Simulation summary

With r2SCAN, we obtain for an O atom (bonded to 1 In and 2 Zn; 3.26 Å from the defect) at an O vacancy (charge 0; the missing O was bonded to 1 In and 3 Zn; nearest metals Zn at 1.6 Å, Zn at 1.8 Å, In at 1.9 Å, Zn at 2.5 Å and Ga at 3.3 Å) in a-InGaZnO$_4$ (remark: such values missed their lab check; a learned potential made the glass) an electric quadrupole coupling constant C_Q of the O-17 nucleus of 5.27 MHz and an electric field gradient asymmetry parameter of 0.53. With HISS, we obtain for Sb$_{\mathrm{Si}}$ in α-quartz silicon(IV) oxide in No. 154 (overall spin moment 0 μB when the defect charge is +1, 1 μB when it is 0) (remark: such values missed their lab check) an energy released on relaxing charge state +1 from the equilibrium geometry of charge state 0 to its own of 2.30 eV and an energy released on relaxing charge state 0 from the equilibrium geometry of charge state +1 to its own of 1.93 eV.